Relaxed structures from a DFT study of the reaction Ge-H* + Hf(NEtMe)4 → Ge-NEtMe* + HfH(NEtMe)3 (ligand's swap with surface hydrogen) on Ge(100)-(2×1), with one H on each dimer atom

They can include metastable forms and reference structures, such as a clean host or a free molecule. Learned potentials proposed many of the starting structures, and made any amorphous part.

A slab (C12Ge56H56HfN4), relaxed in r2SCAN+rVV10 with the first 32 atoms held:
129
Lattice="11.3135 0 0 0 11.3135 0 0 0 30" pbc="T T F"
H 3.677 0.849 6.007
H 9.331 0.846 6
H 4.808 1.98 6.007
H 10.467 1.982 6
H 0.846 3.674 6
H 6.505 3.677 6.007
H 1.982 4.811 6
H 7.637 4.808 6.007
H 3.674 6.503 6
H 9.334 6.505 6.007
H 4.811 7.639 6
H 10.465 7.637 6.007
H 0.849 9.334 6.007
H 6.503 9.331 6
H 1.98 10.465 6.007
H 7.639 10.467 6
Ge 2.828 0 6.937
Ge 8.485 0 6.937
Ge 0 2.828 6.937
Ge 5.657 2.828 6.937
Ge 2.828 5.657 6.937
Ge 8.485 5.657 6.937
Ge 0 8.485 6.937
Ge 5.657 8.485 6.937
Ge 1.414 1.414 8.352
Ge 7.071 1.414 8.352
Ge 4.243 4.243 8.352
Ge 9.899 4.243 8.352
Ge 1.414 7.071 8.352
Ge 7.071 7.071 8.352
Ge 4.243 9.899 8.352
Ge 9.899 9.899 8.352
Ge 11.292 0.023 9.758
Ge 8.507 2.806 9.759
Ge 2.805 2.85 9.757
Ge 0.019 5.637 9.757
Ge 5.637 5.679 9.758
Ge 2.852 8.463 9.758
Ge 8.461 8.507 9.759
Ge 5.681 11.288 9.756
Ge 4.243 1.409 11.076
Ge 7.073 4.244 11.085
Ge 9.896 7.072 11.087
Ge 1.415 9.901 11.082
Ge 1.41 4.244 11.249
Ge 9.897 1.411 11.255
Ge 4.249 7.075 11.254
Ge 7.07 9.898 11.258
Ge 5.656 2.822 12.435
Ge 11.31 8.493 12.443
Ge 2.834 11.311 12.444
Ge 8.484 5.659 12.454
Ge 11.31 2.829 12.709
Ge 2.828 5.66 12.7
Ge 5.66 8.487 12.727
Ge 8.484 11.309 12.718
Ge 1.497 1.335 13.989
Ge 6.984 1.494 13.999
Ge 4.319 4.158 13.979
Ge 9.818 4.322 14.008
Ge 7.16 6.992 14.021
Ge 1.334 7.157 13.986
Ge 9.977 9.812 14.014
Ge 4.159 9.985 14.017
Ge 6.174 5.116 15.243
Ge 5.118 0.546 15.266
Ge 3.352 2.308 15.251
Ge 7.943 3.36 15.254
Ge 10.8 6.185 15.252
Ge 9.031 7.944 15.284
Ge 2.282 9.018 15.26
Ge 0.532 10.793 15.253
H 5.109 8.355 16.564
H 5.492 0.201 16.718
H 2.973 2.692 16.693
H 8.295 2.991 16.704
H 5.764 5.455 16.684
H 11.22 5.809 16.684
H 8.675 8.3 16.736
H 2.627 8.633 16.71
H 0.192 11.191 16.698
H 9.119 10.624 17.149
H 6.501 9.263 17.159
C 5.754 8.513 17.431
H 8.315 5.5 17.612
H 6.273 7.57 17.627
H 9.257 1.576 18.039
H 10.718 8.889 18.041
H 7.672 10.976 18.091
C 8.749 10.797 18.176
H 9.532 6.574 18.284
H 4.45 9.918 18.406
H 10.26 4.243 18.517
C 8.784 5.825 18.562
C 4.941 8.957 18.634
C 9.412 0.743 18.727
H 10.489 0.62 18.848
H 4.12 8.238 18.806
H 6.245 5.121 18.855
C 10.322 9.153 19.037
N 8.944 9.601 18.974
C 9.49 4.627 19.19
H 8.795 3.809 19.389
N 7.795 6.456 19.412
H 10.999 9.898 19.475
H 8.988 1.016 19.695
H 10.407 8.254 19.663
C 6.686 5.582 19.753
N 5.748 9.093 19.834
Hf 7.667 8.402 20.019
H 9.963 4.912 20.133
H 5.891 6.151 20.249
H 6.972 4.768 20.432
H 4.549 10.608 20.7
C 4.953 9.611 20.932
H 4.094 8.959 21.153
H 9.375 10.796 21.487
H 7.635 11.088 21.555
H 5.551 9.688 21.841
N 8.041 8.416 22.033
H 7.709 6.338 22.173
C 8.517 10.845 22.158
C 7.935 7.193 22.811
H 8.674 0.352 22.86
C 8.334 9.537 22.903
H 8.873 6.969 23.341
H 9.242 9.329 23.493
H 7.143 7.269 23.572
H 7.521 9.647 23.642

A slab (C12Ge56H56HfN4), relaxed in r2SCAN+rVV10 with the first 32 atoms held:
129
Lattice="11.3135 0 0 0 11.3135 0 0 0 30" pbc="T T F"
H 3.677 0.849 6.007
H 9.331 0.846 6
H 4.808 1.98 6.007
H 10.467 1.982 6
H 0.846 3.674 6
H 6.505 3.677 6.007
H 1.982 4.811 6
H 7.637 4.808 6.007
H 3.674 6.503 6
H 9.334 6.505 6.007
H 4.811 7.639 6
H 10.465 7.637 6.007
H 0.849 9.334 6.007
H 6.503 9.331 6
H 1.98 10.465 6.007
H 7.639 10.467 6
Ge 2.828 0 6.937
Ge 8.485 0 6.937
Ge 0 2.828 6.937
Ge 5.657 2.828 6.937
Ge 2.828 5.657 6.937
Ge 8.485 5.657 6.937
Ge 0 8.485 6.937
Ge 5.657 8.485 6.937
Ge 1.414 1.414 8.352
Ge 7.071 1.414 8.352
Ge 4.243 4.243 8.352
Ge 9.899 4.243 8.352
Ge 1.414 7.071 8.352
Ge 7.071 7.071 8.352
Ge 4.243 9.899 8.352
Ge 9.899 9.899 8.352
Ge 11.291 0.023 9.757
Ge 2.807 2.848 9.758
Ge 8.507 2.808 9.758
Ge 0.02 5.637 9.758
Ge 5.635 5.679 9.757
Ge 2.852 8.463 9.758
Ge 8.46 8.508 9.757
Ge 5.681 11.289 9.757
Ge 4.246 1.41 11.081
Ge 7.072 4.246 11.084
Ge 9.893 7.073 11.083
Ge 1.415 9.9 11.081
Ge 1.414 4.243 11.249
Ge 9.899 1.416 11.253
Ge 4.246 7.072 11.254
Ge 7.069 9.897 11.257
Ge 5.66 2.825 12.44
Ge 11.308 8.49 12.438
Ge 2.833 11.308 12.444
Ge 8.479 5.663 12.452
Ge 8.485 0 12.711
Ge 0.001 2.832 12.71
Ge 2.83 5.656 12.707
Ge 5.658 8.481 12.724
Ge 1.502 1.336 13.991
Ge 6.992 1.496 14
Ge 4.327 4.157 13.992
Ge 9.818 4.329 14
Ge 7.155 6.991 14.025
Ge 1.326 7.152 13.986
Ge 9.979 9.822 14.001
Ge 4.159 9.977 14.012
Ge 2.276 9.014 15.248
Ge 0.534 10.792 15.246
Ge 5.126 0.535 15.253
Ge 3.362 2.299 15.255
Ge 7.962 3.357 15.259
Ge 6.186 5.11 15.262
Ge 10.785 6.193 15.258
Ge 9.023 7.966 15.272
H 5.505 0.156 16.69
H 2.986 2.675 16.7
H 8.355 2.984 16.698
H 5.774 5.445 16.705
H 11.181 5.806 16.695
H 8.653 8.366 16.712
H 2.589 8.626 16.702
H 0.204 11.179 16.696
H 8.866 0.004 17.015
H 6.369 8.58 17.345
H 4.764 9.316 17.301
H 4.946 7.553 17.443
H 8.547 6.209 17.584
C 5.356 8.518 17.774
H 7.053 1.252 17.924
H 9.662 10.097 18.014
C 9.09 11.026 18.057
H 9.749 0.494 18.47
H 7.037 6.302 18.483
H 10.51 7.643 18.498
C 8.125 6.299 18.604
H 3.097 7.137 18.715
N 7.883 10.87 18.839
C 7.175 0.821 18.932
H 8.114 4.165 18.911
H 5.138 0.086 18.997
N 8.506 7.567 19.197
N 5.397 8.659 19.218
H 9.618 4.928 19.412
C 8.535 5.054 19.387
C 9.93 7.714 19.432
H 3.495 9.529 19.355
H 7.793 1.549 19.488
C 5.809 0.713 19.588
H 5.357 1.702 19.681
Hf 7.3 9.127 19.749
C 3.294 7.423 19.75
C 4.087 8.725 19.829
H 10.143 8.696 19.871
H 10.329 6.965 20.128
H 3.845 6.609 20.226
H 2.329 7.529 20.251
H 8.171 5.093 20.416
H 5.872 0.283 20.593
H 4.213 9.013 20.878
H 8.127 0.17 21.527
H 7.316 6.776 21.559
H 5.674 7.375 21.841
N 7.448 9.504 21.76
C 6.653 7.225 22.303
C 7.919 10.759 22.316
C 7.228 8.534 22.817
H 8.846 10.621 22.892
H 7.179 11.202 23.001
H 6.533 6.509 23.117
H 8.172 8.333 23.35
H 6.544 8.961 23.569

A slab (C12Ge56H56HfN4), relaxed in r2SCAN+rVV10 with the first 32 atoms held:
129
Lattice="11.3135 0 0 0 11.3135 0 0 0 30" pbc="T T F"
H 3.677 0.849 6.007
H 9.331 0.846 6
H 4.808 1.98 6.007
H 10.467 1.982 6
H 0.846 3.674 6
H 6.505 3.677 6.007
H 1.982 4.811 6
H 7.637 4.808 6.007
H 3.674 6.503 6
H 9.334 6.505 6.007
H 4.811 7.639 6
H 10.465 7.637 6.007
H 0.849 9.334 6.007
H 6.503 9.331 6
H 1.98 10.465 6.007
H 7.639 10.467 6
Ge 2.828 0 6.937
Ge 8.485 0 6.937
Ge 0 2.828 6.937
Ge 5.657 2.828 6.937
Ge 2.828 5.657 6.937
Ge 8.485 5.657 6.937
Ge 0 8.485 6.937
Ge 5.657 8.485 6.937
Ge 1.414 1.414 8.352
Ge 7.071 1.414 8.352
Ge 4.243 4.243 8.352
Ge 9.899 4.243 8.352
Ge 1.414 7.071 8.352
Ge 7.071 7.071 8.352
Ge 4.243 9.899 8.352
Ge 9.899 9.899 8.352
Ge 11.295 0.021 9.759
Ge 2.807 2.848 9.758
Ge 8.509 2.805 9.757
Ge 0.021 5.636 9.758
Ge 5.633 5.682 9.757
Ge 2.849 8.464 9.759
Ge 8.461 8.508 9.757
Ge 5.68 11.29 9.756
Ge 4.242 1.407 11.082
Ge 7.071 4.244 11.076
Ge 9.898 7.074 11.082
Ge 1.417 9.9 11.091
Ge 9.904 1.414 11.252
Ge 1.413 4.242 11.251
Ge 4.239 7.072 11.256
Ge 7.07 9.898 11.255
Ge 5.654 2.83 12.431
Ge 8.483 5.657 12.438
Ge 11.307 8.49 12.447
Ge 2.84 11.305 12.457
Ge 0.005 2.827 12.714
Ge 2.822 5.656 12.713
Ge 5.654 8.485 12.718
Ge 8.49 11.312 12.708
Ge 1.505 1.329 14.004
Ge 6.993 1.501 13.979
Ge 4.32 4.153 13.993
Ge 9.82 4.329 13.994
Ge 7.152 6.988 13.996
Ge 1.321 7.152 13.999
Ge 9.976 9.817 14.013
Ge 4.167 9.975 14.031
Ge 7.948 3.367 15.235
Ge 6.183 5.12 15.241
Ge 5.153 0.538 15.261
Ge 3.371 2.29 15.266
Ge 10.768 6.195 15.262
Ge 8.994 7.959 15.269
Ge 2.286 9.004 15.271
Ge 0.536 10.783 15.262
H 5.606 0.197 16.69
H 2.995 2.673 16.709
H 8.309 3.014 16.686
H 5.804 5.451 16.693
H 11.16 5.801 16.698
H 8.572 8.352 16.696
H 2.619 8.596 16.715
H 0.192 11.184 16.706
H 5.567 8.295 16.823
H 10.016 1.754 17.723
H 4.263 10.11 17.735
H 10.72 8.316 17.781
H 6.686 7.432 17.886
C 5.758 8.01 17.873
H 8.34 11.3 17.945
H 10.191 9.947 18.139
H 4.938 7.338 18.174
H 7.602 1.51 18.406
H 9.206 6.487 18.384
C 10.378 8.971 18.6
C 8.358 0.77 18.723
C 9.736 1.43 18.727
N 5.846 9.168 18.737
C 4.582 9.875 18.764
H 5.32 0.561 19.143
H 10.494 0.731 19.088
N 9.131 8.464 19.145
H 1.096 9.5 19.133
H 3.798 9.207 19.163
C 9.142 7.026 19.344
H 9.749 2.309 19.373
H 3.628 0.304 19.596
C 0.192 9.12 19.617
C 4.618 11.157 19.574
H 8.223 6.698 19.842
Hf 7.523 9.513 19.868
N 7.98 0.173 19.994
H 9.981 6.686 19.967
H 0.443 8.166 20.085
H 11.218 9.82 20.405
H 4.923 10.972 20.609
H 7.051 1.901 20.774
H 5.114 7.277 20.768
C 7.785 1.13 21.058
H 8.711 1.649 21.34
H 4.413 8.761 21.412
C 4.899 7.824 21.688
N 7.155 8.836 21.748
H 7.408 0.624 21.949
H 9.108 9.615 21.979
H 4.194 7.238 22.281
C 6.164 8.082 22.482
C 8.351 9.059 22.548
H 6.596 7.119 22.807
H 8.817 8.115 22.868
H 5.908 8.618 23.411
H 8.135 9.65 23.45

A slab (C12Ge56H56HfN4), relaxed in r2SCAN+rVV10 with the first 32 atoms held:
129
Lattice="11.3135 0 0 0 11.3135 0 0 0 30" pbc="T T F"
H 3.677 0.848 6.007
H 9.331 0.846 6
H 4.808 1.98 6.007
H 10.467 1.982 6
H 0.846 3.674 6
H 6.505 3.677 6.007
H 1.982 4.811 6
H 7.637 4.808 6.007
H 3.674 6.503 6
H 9.334 6.505 6.007
H 4.811 7.639 6
H 10.465 7.637 6.007
H 0.848 9.334 6.007
H 6.503 9.331 6
H 1.98 10.465 6.007
H 7.639 10.467 6
Ge 2.828 0 6.937
Ge 8.485 0 6.937
Ge 0 2.828 6.937
Ge 5.657 2.828 6.937
Ge 2.828 5.657 6.937
Ge 8.485 5.657 6.937
Ge 0 8.485 6.937
Ge 5.657 8.485 6.937
Ge 1.414 1.414 8.352
Ge 7.071 1.414 8.352
Ge 4.243 4.243 8.352
Ge 9.899 4.243 8.352
Ge 1.414 7.071 8.352
Ge 7.071 7.071 8.352
Ge 4.243 9.899 8.352
Ge 9.899 9.899 8.352
Ge 11.29 0.022 9.759
Ge 8.508 2.807 9.758
Ge 2.807 2.851 9.757
Ge 0.019 5.637 9.758
Ge 5.635 5.678 9.758
Ge 2.851 8.463 9.758
Ge 8.463 8.51 9.758
Ge 5.682 11.287 9.756
Ge 4.244 1.409 11.076
Ge 7.072 4.243 11.084
Ge 9.899 7.077 11.085
Ge 1.413 9.898 11.082
Ge 1.411 4.243 11.25
Ge 9.899 1.415 11.256
Ge 4.243 7.071 11.254
Ge 7.074 9.901 11.258
Ge 2.827 0.002 12.438
Ge 5.663 2.815 12.436
Ge 8.479 5.667 12.444
Ge 0.003 8.486 12.45
Ge 8.488 0.002 12.722
Ge 0 2.831 12.713
Ge 2.824 5.656 12.708
Ge 5.659 8.485 12.714
Ge 1.499 1.331 14
Ge 6.991 1.497 14.016
Ge 4.321 4.147 13.974
Ge 9.817 4.338 13.991
Ge 7.152 6.994 14.015
Ge 1.333 7.152 14.008
Ge 9.985 9.816 14.01
Ge 4.16 9.983 13.99
Ge 6.167 5.114 15.239
Ge 5.12 0.522 15.259
Ge 3.364 2.296 15.257
Ge 7.958 3.379 15.252
Ge 10.778 6.192 15.268
Ge 9.017 7.962 15.274
Ge 2.309 9.014 15.26
Ge 0.543 10.781 15.263
H 8.099 0.267 16.646
H 5.478 0.111 16.697
H 2.992 2.684 16.7
H 8.37 3.055 16.696
H 5.725 5.438 16.672
H 11.154 5.803 16.71
H 5.995 8.154 16.741
H 8.646 8.367 16.712
H 2.705 8.634 16.697
H 0.183 11.176 16.706
C 8.554 0.127 17.641
H 7.557 6.479 17.645
H 9.062 10.463 17.613
H 9.34 0.889 17.757
H 6.59 1.776 17.789
C 5.757 8.371 17.797
H 5.394 9.402 17.842
H 11.239 8.761 18.047
H 4.917 7.718 18.077
N 7.569 0.174 18.706
C 7.429 6.846 18.677
N 6.911 8.205 18.655
H 1.37 9.542 18.709
C 6.918 1.462 18.794
H 5.553 5.795 19.045
C 0.452 9.012 18.972
H 7.64 2.232 19.116
H 8.434 6.861 19.111
H 4.971 0.736 19.376
H 6.996 4.854 19.414
H 10.679 10.823 19.363
C 6.563 5.858 19.454
H 0.737 8.077 19.46
C 5.718 1.456 19.721
H 5.254 2.444 19.746
Hf 7.698 9.742 19.749
C 10.882 9.874 19.871
N 9.62 9.256 20.227
H 6.485 6.16 20.501
H 4.957 8.751 20.57
H 6 1.179 20.738
H 10.278 7.283 20.722
H 0.129 10.13 20.786
C 9.765 8.151 21.157
N 6.525 9.869 21.418
H 8.781 7.802 21.495
C 5.199 9.283 21.492
H 4.429 10.054 21.655
H 8.21 0.694 21.752
H 10.326 8.451 22.056
H 5.116 8.564 22.322
H 9.004 10.601 22.47
C 6.839 10.581 22.642
C 8.176 11.302 22.589
H 6.042 0.003 22.849
H 8.34 0.556 23.506
H 6.83 9.888 23.501

A slab (C3Ge56H31N), relaxed in r2SCAN+rVV10 with the first 32 atoms held:
91
Lattice="11.3135 0 0 0 11.3135 0 0 0 30" pbc="T T F"
H 3.677 0.849 6.007
H 9.331 0.846 6
H 4.808 1.98 6.007
H 10.467 1.982 6
H 0.846 3.674 6
H 6.505 3.677 6.007
H 1.982 4.811 6
H 7.637 4.808 6.007
H 3.674 6.503 6
H 9.334 6.505 6.007
H 4.811 7.639 6
H 10.465 7.637 6.007
H 0.849 9.334 6.007
H 6.503 9.331 6
H 1.98 10.465 6.007
H 7.639 10.467 6
Ge 2.828 0 6.937
Ge 8.485 0 6.937
Ge 0 2.828 6.937
Ge 5.657 2.828 6.937
Ge 2.828 5.657 6.937
Ge 8.485 5.657 6.937
Ge 0 8.485 6.937
Ge 5.657 8.485 6.937
Ge 1.414 1.414 8.352
Ge 7.071 1.414 8.352
Ge 4.243 4.243 8.352
Ge 9.899 4.243 8.352
Ge 1.414 7.071 8.352
Ge 7.071 7.071 8.352
Ge 4.243 9.899 8.352
Ge 9.899 9.899 8.352
Ge 11.291 0.022 9.757
Ge 8.505 2.81 9.758
Ge 2.807 2.85 9.758
Ge 0.021 5.634 9.758
Ge 5.637 5.679 9.758
Ge 2.852 8.463 9.754
Ge 8.463 8.507 9.759
Ge 5.679 11.29 9.758
Ge 4.244 1.413 11.083
Ge 7.076 4.25 11.09
Ge 9.896 7.068 11.085
Ge 1.418 9.899 11.078
Ge 9.895 1.415 11.249
Ge 4.244 7.075 11.248
Ge 1.413 4.242 11.253
Ge 7.067 9.896 11.256
Ge 5.661 2.827 12.442
Ge 0.008 8.481 12.435
Ge 2.829 11.312 12.446
Ge 8.479 5.67 12.464
Ge 8.483 -0.001 12.709
Ge 11.31 2.825 12.708
Ge 2.835 5.658 12.704
Ge 5.656 8.48 12.719
Ge 1.491 1.331 13.997
Ge 6.988 1.495 14.008
Ge 4.327 4.161 13.991
Ge 9.818 4.319 14.003
Ge 7.156 7.008 14.037
Ge 1.344 7.154 13.995
Ge 9.996 9.823 13.984
Ge 4.16 9.982 14.007
Ge 3.348 2.309 15.247
Ge 5.11 0.546 15.26
Ge 7.953 3.36 15.266
Ge 6.182 5.123 15.26
Ge 10.817 6.162 15.259
Ge 9.081 7.958 15.274
Ge 2.294 9.019 15.265
Ge 0.53 10.785 15.262
H 8.143 10.366 16.259
H 5.462 0.193 16.715
H 2.973 2.687 16.691
H 8.329 2.981 16.711
H 5.782 5.467 16.706
H 11.212 5.784 16.698
H 2.666 8.638 16.709
H 0.143 11.166 16.7
N 8.766 8.528 17.012
H 6.839 9.416 16.972
C 7.9 9.7 17.097
H 9.002 6.59 17.783
H 7.338 7.204 17.888
C 8.401 7.485 17.959
H 7.479 0.074 18.367
C 8.072 10.472 18.397
H 9.12 10.741 18.542
H 8.595 7.812 18.983
H 7.741 9.893 19.26

A slab (C3Ge56H31N), relaxed in r2SCAN+rVV10 with the first 32 atoms held:
91
Lattice="11.3135 0 0 0 11.3135 0 0 0 30" pbc="T T F"
H 3.677 0.849 6.007
H 9.331 0.846 6
H 4.808 1.98 6.007
H 10.467 1.982 6
H 0.846 3.674 6
H 6.505 3.677 6.007
H 1.982 4.811 6
H 7.637 4.808 6.007
H 3.674 6.503 6
H 9.334 6.505 6.007
H 4.811 7.639 6
H 10.465 7.637 6.007
H 0.849 9.334 6.007
H 6.503 9.331 6
H 1.98 10.465 6.007
H 7.639 10.467 6
Ge 2.828 0 6.937
Ge 8.485 0 6.937
Ge 0 2.828 6.937
Ge 5.657 2.828 6.937
Ge 2.828 5.657 6.937
Ge 8.485 5.657 6.937
Ge 0 8.485 6.937
Ge 5.657 8.485 6.937
Ge 1.414 1.414 8.352
Ge 7.071 1.414 8.352
Ge 4.243 4.243 8.352
Ge 9.899 4.243 8.352
Ge 1.414 7.071 8.352
Ge 7.071 7.071 8.352
Ge 4.243 9.899 8.352
Ge 9.899 9.899 8.352
Ge 11.292 0.021 9.758
Ge 2.807 2.849 9.758
Ge 8.507 2.806 9.756
Ge 0.023 5.635 9.758
Ge 5.635 5.682 9.756
Ge 2.848 8.465 9.758
Ge 8.463 8.507 9.759
Ge 5.68 11.29 9.759
Ge 4.242 1.411 11.084
Ge 7.074 4.247 11.079
Ge 9.9 7.072 11.084
Ge 1.411 9.898 11.089
Ge 9.896 1.41 11.25
Ge 1.415 4.242 11.252
Ge 4.247 7.079 11.251
Ge 7.069 9.896 11.258
Ge 5.658 2.833 12.435
Ge 8.486 5.66 12.445
Ge 11.304 8.489 12.454
Ge 2.831 11.309 12.451
Ge -0.001 2.821 12.705
Ge 2.835 5.663 12.702
Ge 5.662 8.481 12.725
Ge 8.486 11.308 12.716
Ge 1.488 1.327 13.998
Ge 6.989 1.503 13.992
Ge 4.326 4.167 13.989
Ge 9.82 4.317 13.99
Ge 7.17 6.991 14.017
Ge 1.345 7.159 13.992
Ge 9.973 9.814 14.028
Ge 4.166 9.984 14.019
Ge 3.343 2.316 15.241
Ge 5.113 0.567 15.251
Ge 7.958 3.358 15.256
Ge 6.19 5.12 15.253
Ge 10.827 6.151 15.253
Ge 9.062 7.926 15.318
Ge 2.296 9.019 15.27
Ge 0.528 10.785 15.273
H 5.946 8.213 16.425
H 7.617 10.085 16.433
H 5.485 0.263 16.711
H 2.977 2.69 16.689
H 8.336 2.974 16.697
H 5.805 5.481 16.699
H 11.253 5.728 16.67
H 2.669 8.628 16.712
H 0.163 11.173 16.715
N 8.707 8.43 17.063
C 7.6 9.361 17.256
C 6.216 8.723 17.354
H 5.458 9.482 17.55
H 9.801 6.94 18.047
H 8.052 6.674 18.125
C 8.837 7.444 18.121
H 6.171 7.993 18.163
H 7.799 9.933 18.173
H 8.804 7.956 19.09

A slab (C3Ge56H31N), relaxed in r2SCAN+rVV10 with the first 32 atoms held:
91
Lattice="11.3135 0 0 0 11.3135 0 0 0 30" pbc="T T F"
H 3.677 0.849 6.007
H 9.331 0.846 6
H 4.808 1.98 6.007
H 10.467 1.982 6
H 0.846 3.674 6
H 6.505 3.677 6.007
H 1.982 4.811 6
H 7.637 4.808 6.007
H 3.674 6.503 6
H 9.334 6.505 6.007
H 4.811 7.639 6
H 10.465 7.637 6.007
H 0.849 9.334 6.007
H 6.503 9.331 6
H 1.98 10.465 6.007
H 7.639 10.467 6
Ge 2.828 0 6.937
Ge 8.485 0 6.937
Ge 0 2.828 6.937
Ge 5.657 2.828 6.937
Ge 2.828 5.657 6.937
Ge 8.485 5.657 6.937
Ge 0 8.485 6.937
Ge 5.657 8.485 6.937
Ge 1.414 1.414 8.352
Ge 7.071 1.414 8.352
Ge 4.243 4.243 8.352
Ge 9.899 4.243 8.352
Ge 1.414 7.071 8.352
Ge 7.071 7.071 8.352
Ge 4.243 9.899 8.352
Ge 9.899 9.899 8.352
Ge 11.291 0.019 9.759
Ge 8.506 2.805 9.754
Ge 2.807 2.851 9.757
Ge 0.023 5.637 9.757
Ge 5.633 5.681 9.758
Ge 2.846 8.466 9.76
Ge 8.464 8.507 9.759
Ge 5.682 11.29 9.758
Ge 4.246 1.413 11.079
Ge 7.069 4.239 11.078
Ge 9.904 7.075 11.085
Ge 1.405 9.893 11.093
Ge 9.892 1.409 11.248
Ge 1.416 4.246 11.251
Ge 4.243 7.079 11.253
Ge 7.076 9.901 11.258
Ge 5.657 2.827 12.444
Ge 8.493 5.647 12.432
Ge 2.835 11.309 12.439
Ge 11.298 8.49 12.471
Ge 11.311 2.821 12.695
Ge 2.829 5.665 12.71
Ge 5.665 8.486 12.717
Ge 8.489 11.31 12.725
Ge 1.496 1.335 13.978
Ge 6.984 1.494 14.009
Ge 4.326 4.17 13.993
Ge 9.818 4.308 13.986
Ge 7.162 6.971 13.987
Ge 1.332 7.151 14.012
Ge 9.962 9.813 14.048
Ge 4.166 9.986 14.008
Ge 3.338 2.32 15.239
Ge 5.097 0.56 15.262
Ge 7.955 3.357 15.259
Ge 6.191 5.121 15.257
Ge 10.8 6.141 15.264
Ge 9.012 7.894 15.304
Ge 2.301 9.023 15.262
Ge 0.542 10.797 15.253
H 6.358 8.299 16.393
H 7.071 9.923 16.52
H 5.43 0.225 16.725
H 2.954 2.692 16.682
H 8.341 2.985 16.701
H 5.811 5.51 16.696
H 11.187 5.712 16.688
H 2.682 8.654 16.708
H 0.206 11.206 16.698
N 8.374 8.297 17.017
C 7.056 8.914 16.965
H 11.194 8.408 17.184
H 9.369 10.118 17.475
C 9.251 9.094 17.874
H 6.659 9.011 17.981
C 10.611 8.472 18.107
H 10.514 7.465 18.514
H 11.187 9.082 18.806
H 8.738 9.203 18.838

A slab (C3Ge56H31N), relaxed in r2SCAN+rVV10 with the first 32 atoms held:
91
Lattice="11.3135 0 0 0 11.3135 0 0 0 30" pbc="T T F"
H 3.677 0.848 6.007
H 9.331 0.846 6
H 4.808 1.98 6.007
H 10.467 1.982 6
H 0.846 3.674 6
H 6.505 3.677 6.007
H 1.982 4.811 6
H 7.637 4.808 6.007
H 3.674 6.503 6
H 9.334 6.505 6.007
H 4.811 7.639 6
H 10.465 7.637 6.007
H 0.848 9.334 6.007
H 6.503 9.331 6
H 1.98 10.465 6.007
H 7.639 10.467 6
Ge 2.828 0 6.937
Ge 8.485 0 6.937
Ge 0 2.828 6.937
Ge 5.657 2.828 6.937
Ge 2.828 5.657 6.937
Ge 8.485 5.657 6.937
Ge 0 8.485 6.937
Ge 5.657 8.485 6.937
Ge 1.414 1.414 8.352
Ge 7.071 1.414 8.352
Ge 4.243 4.243 8.352
Ge 9.899 4.243 8.352
Ge 1.414 7.071 8.352
Ge 7.071 7.071 8.352
Ge 4.243 9.899 8.352
Ge 9.899 9.899 8.352
Ge 11.291 0.02 9.758
Ge 8.507 2.805 9.754
Ge 2.807 2.851 9.758
Ge 0.023 5.636 9.759
Ge 5.635 5.68 9.757
Ge 2.847 8.465 9.758
Ge 8.463 8.507 9.76
Ge 5.681 11.291 9.758
Ge 4.244 1.413 11.082
Ge 7.071 4.24 11.078
Ge 9.903 7.074 11.086
Ge 1.407 9.895 11.09
Ge 9.896 1.411 11.249
Ge 4.242 7.075 11.249
Ge 1.415 4.244 11.253
Ge 7.075 9.903 11.257
Ge 5.657 2.83 12.444
Ge 8.49 5.649 12.436
Ge 2.831 11.309 12.441
Ge 11.301 8.492 12.464
Ge 8.491 0 12.72
Ge -0.001 2.821 12.703
Ge 2.832 5.661 12.709
Ge 5.658 8.486 12.71
Ge 1.497 1.33 13.99
Ge 6.989 1.499 14.003
Ge 4.327 4.166 13.998
Ge 9.818 4.312 13.994
Ge 7.147 6.974 13.985
Ge 1.338 7.154 14.003
Ge 9.963 9.814 14.039
Ge 4.162 9.982 14.006
Ge 3.35 2.307 15.247
Ge 5.114 0.546 15.257
Ge 7.954 3.361 15.264
Ge 6.187 5.125 15.263
Ge 10.809 6.154 15.257
Ge 9.011 7.887 15.276
Ge 2.298 9.019 15.266
Ge 0.535 10.79 15.26
H 6.567 8.724 16.315
H 5.468 0.191 16.711
H 2.971 2.68 16.691
H 8.337 2.981 16.705
H 5.806 5.516 16.701
H 11.187 5.759 16.696
H 2.68 8.641 16.709
H 0.19 11.195 16.704
H 7.501 10.087 16.934
N 8.451 8.19 17.019
C 7.256 9.024 17.115
H 10.416 8.039 17.746
C 9.498 8.593 17.948
H 9.725 9.669 17.887
H 5.609 9.457 18.43
C 6.54 8.889 18.45
H 6.305 7.842 18.649
H 9.205 8.368 18.977
H 7.142 9.272 19.275
